Computed values

Cs₂IBr (P4/mmm, tetragonal), Se_Br, 1 of 8 replaced | PBE | total magnetic moment per cell 1 μB | largest atomic spin magnetic moment 0.979 μB